Calculated properties

[DFT (PBEsol)] VCrNi₁₀ [C2/m]: ΔE_mix vs. Cmmm CrNi₅ and Cmmm VNi₅ = -0.654 meV/atom, Poisson's ratio (Hill) = 0.301, polycrystalline longitudinal sound velocity = 6.471 km s⁻¹, shear sound speed (polycrystalline) = 3.453 km s⁻¹, Debye temperature (elastic) = 523.7 K